Calculated properties

Within r2SCAN meta-GGA, an O atom (bonded to 2 In and 1 Ga; 3.87 Å from the defect) at interstitial H (charge +1; as a hydroxyl; nearest metals Ga at 2.4 Å, Ga at 2.5 Å, In at 2.5 Å, In at 2.6 Å and Zn at 3.3 Å) in amorphous InGaZnO4 (remark: such values missed their lab check; a learned potential made the glass) is found to have an oxygen-17 quadrupolar coupling C_Q of -4.15 MHz and an EFG asymmetry parameter η of 0.87.